First-principles data

## TaMnIrAl [F4̄3m], +0.75% axial strain in the [111] direction
r²SCAN results
remark: without LO-TO splitting
highest-frequency Γ mode without LO–TO splitting: 320 cm^-1

## full-Heusler MnCo₂Al
MACE-MPA-0 (machine-learned potential) results
remark: without LO-TO splitting
highest-frequency Γ mode without LO–TO splitting: 325 cm^-1